Simulation summary

## InPO4 in Imma
r²SCAN results
net magnetic moment μ: 0.00 μ_B/atom

## AlRu6Ti3Si2 in C2/m, (101) slab
r²SCAN results
surface formation energy: 2.63 J m-2

## TiCrO3 in P-1
r2SCAN+U results
bulk modulus K: 216 GPa

## Bi3Y2Ba2 in R-3m
r2SCAN+rVV10 results
bulk modulus K: 23 GPa

## CsPd6Ir3Te18 in P-31m
r2SCAN+rVV10 results
ρ_calc: 8.29 g/cm^3
formation energy ΔE_cp relative to the most competing phases: 31 meV per atom
energy of cohesion: 3.78 eV per atom
Fermi-level density of states: 0.40 per eV per atom

## Li14Zn12N13 in P1
r²SCAN results
volume per atom: 9.5 Å3/atom

## Al3Fe in P42/mnm, H interstitial defect (H(i))
r²SCAN results
effective volume of one added hydrogen atom: 1.4 Å3
change in total cell magnetisation on addition of one hydrogen atom: 1 μ_B

## Lu5Bi3S12 in C2, (001) surface
r2SCAN+rVV10 results
electron affinity at the semilocal level: 3.10 eV
semi-local DFT ionization potential (IP): 5.63 eV

## CdMgAs4 in P21/c
r²SCAN results
calculated energy gap: 0.38 eV

## NaTh2P3 in Immm
HSEsol results
volume per atom: 25.3 Å3/atom

## Ta5N6 in P6322
r²SCAN results
ρ_calc: 13.58 g/cm^3
formation energy ΔE_cp relative to the most competing phases: 21 meV per atom
energy of cohesion: 7.53 eV per atom
Fermi-level density of states: 0.29 per eV per atom

## Ta15AuCa8O48 in P1
r2SCANh results
volume per atom: 12.8 Å3/atom